* trigonal TaZrSe₃Te (P3m1), external pressure of 4 GPa: r²SCAN+rVV10 unit cell dimension a 3.538 angstrom, c-axis length 12.76 angstrom, calculated density 7.646 g/cm³, average nearest-neighbor distance ⟨d_NN⟩ 2.656 angstrom, ⟨d_NN⟩ (Ta site, 6-fold coordination) 2.606 angstrom
* cubic BeO (Pm3̄n), external pressure of 5 GPa: r²SCAN unit cell dimension a 4.607 angstrom, calculated density 2.548 g/cm³, average nearest-neighbor distance ⟨d_NN⟩ 1.629 angstrom, shortest O–X distance (X in the first shell) 1.629 angstrom, maximum first-shell bond length around oxygen 1.629 angstrom, ΔV/V -2.655 % [lab value: BeO (wurtzite, P63mc) at ambient pressure: density 3.01 g/cm³ (X-ray density)]